Computed values

[r2SCAN+rVV10] a-Si:H with 10 at.% H (H12Si108 model), reaction Si-H + H2 → Si-H + H2 of one molecule with one Si-H bond, at one 1.49 Å bond picked for a low transition state, with the attacked Si bonded to 2 H and 2 Si, and the leaving H to 1 Si, with the molecule beside it, before it reacts (remark: a learned potential made the glass): Si···H separation of the attacked centre and the leaving atom = 1.49 Å, distance between the attacked Si and the attacking H of the molecule = 5.28 Å, H(attacking)–H(transferred) distance = 0.75 Å, distance between the leaving H and the transferred H = 4.99 Å
[r2SCAN+rVV10] hydrogenated amorphous silicon nitride (SiN:H) with 20% H (modelled as Si44N62H26), reaction Si-H + NH3 → Si-NH2 + H2 of one molecule with one Si-H bond, at one 1.48 Å bond picked for a low transition state, with the attacked Si bonded to H at 1.48, N at 1.72, N at 1.73 and N at 1.75 Å, and the leaving H to 1 Si, with the molecule beside it, before it reacts (remark: the glass is a bond-switching model): Si···H separation of the attacked centre and the leaving atom = 1.53 Å, distance from the molecule-derived N to the attacked Si site = 2.02 Å, distance d(N–H) between the molecule's N and the H being transferred = 1.02 Å, distance between the leaving H and the transferred H = 2.16 Å
[r2SCAN+rVV10] a-SiCN:H with 39 at.% H (modeled as Si36N22C28H54), reaction Si-H + CH3OH → Si-OCH3 + H2 of one molecule with one Si-H bond, at one 1.49 Å bond picked for a low product, with the attacked Si bonded to 1 H, 1 N and 2 C, and the leaving H to 1 Si, with the molecule beside it, before it reacts (remark: the glass is a bond-switching model): Si···H separation of the attacked centre and the leaving atom = 1.49 Å, distance from the molecule-derived O to the attacked Si site = 4.19 Å, distance d(O–H) between the molecule's O and the H being transferred = 0.97 Å, distance between the leaving H and the transferred H = 2.90 Å
[r2SCAN+rVV10] a-SiC:H (42 at.% H, Si40C44H60), reaction Si-H + H2 → Si-H + H2 of one molecule with one Si-H bond, at one 1.48 Å bond picked as typical, with the attacked Si bonded to H at 1.48, C at 1.84, C at 1.88 and C at 1.95 Å, and the leaving H to 1 Si, with the molecule beside it, before it reacts (remark: the glass is a bond-switching model): Si···H separation of the attacked centre and the leaving atom = 1.48 Å, distance between the attacked Si and the attacking H of the molecule = 3.78 Å, H(attacking)–H(transferred) distance = 0.75 Å, distance between the leaving H and the transferred H = 2.47 Å